Calculated properties

compound & symmetry & case & method & result \\
\hline
Cs3CuTiS4 & C2 & temperature: 300 & DFT-r2SCAN & four-phonon (4ph) share of scattering among the phonons responsible for heat transport at 300 K from the Peierls–Boltzmann equation in r2SCAN 20 %; phonon mean free path at 50% cumulative lattice thermal conductivity at 300 K (BTE, r2SCAN) 4.5 nm \\
Na23Ba6B30 & Pmmm & - & DFT-r2SCAN & magnetic moment per atom 0.00 Bohr magnetons per atom \\
Sb1 Sn1 Te1 & P3m1 & - & r²SCAN, from the optical spectrum & Drude plasma energy ħω_p 8.06 eV \\
Al1 Y1 Zn1 & P-62m & - & DFT-PBEsol & cell volume per atom 19.9 Å^3/atom \\
B6 Ca1 W2 & Immm & - & DFT-r2SCAN & cell volume per atom 10.4 Å^3/atom \\
K1 Nb1 O6 Te1 & Pnma & - & DFT-r2SCAN & computed energy band gap 3.10 eV \\
Cl3 Se1 Ta1 & Cmce & - & DFT-HSE06 & computed energy band gap 1.11 eV \\
UO$_2$(SO$_4$) (uranyl sulphate) & P4$_2$/m & - & DFT-r2SCAN & magnetic moment per atom 0.00 Bohr magnetons per atom \\
1T-silicon ditelluride & - & - & r²SCAN+rVV10 & E$_f$ 0.04 eV/atom \\
T′-samarium copper oxide & - & - & a learned potential, Reuss's bound at 300 K, on a structure that the potential relaxed and DFT didn't & Reuss bulk modulus at 300 K from a machine-learning interatomic potential 150.3 GPa \\
In2 Sn17 & P1 & - & r²SCAN+rVV10 & magnetic moment per atom 0.00 Bohr magnetons per atom \\
MnBr$_3$ (manganese(III) bromide) & R-3c & - & r²SCAN+U+rVV10 & magnetic moment per atom 1.00 Bohr magnetons per atom \\